r2SCAN+rVV10 run on Bi2MgTe4 (R-3m), at 300 K finished: median velocity of phonons carrying heat along the best-conducting direction = 0.98 km/s, median relaxation time τ of the heat carriers in the direction of maximum thermal conductivity = 12 ps
r2SCAN+U+rVV10 run on NiCsBr₃ (P6₃/mmc), at a temperature of 300 K finished: median velocity of phonons carrying heat along the best-conducting direction = 1.5 km/s, median relaxation time τ of the heat carriers in the direction of maximum thermal conductivity = 2.7 ps